DFT results

1L-ZrS2 on polar 1L-CuGaP2Se6 ((√3×√3)R30° on (1×1), polar layer strained to fit, with ZrS2 on its Cu-free face and its dipole pointing away from that face) was studied in HSE06 on r2SCAN+rVV10 geometries (remark: not checked against measurements), where its valence band offset (ZrS2 VBM minus polar-layer VBM) equals -0.661 eV, its ZrS2 VBM with respect to the vacuum level below the polar layer equals -6.736 eV, its CBM of ZrS2 relative to the CBM of the polar layer equals -0.463 eV and its E_C of ZrS2 relative to E_vac on the polar-layer side of the stack equals -4.706 eV. 1L-SnSe2 on polar 1L-CuBiP2Se6 ((√3×√3)R30° on (1×1), polar layer strained to fit, with SnSe2 on its Cu-free face and its dipole pointing away from that face) was studied in HSE06 on r2SCAN+rVV10 geometries (remark: not checked against measurements), where its valence band offset (SnSe2 VBM minus polar-layer VBM) equals -0.159 eV, its SnSe2 VBM with respect to the vacuum level below the polar layer equals -6.198 eV, its CBM of SnSe2 relative to the CBM of the polar layer equals -0.702 eV and its E_C of SnSe2 relative to E_vac on the polar-layer side of the stack equals -4.687 eV.